[r2SCAN0] MgCdCr4Se8 (space group F-43m) (remark: doubtful: it includes the strain energy of another functional's geometry): alloy formation enthalpy from the Fd3̄m parent compounds CdCr₂Se₄ and MgCr₂Se₄ = 0.347 meV per atom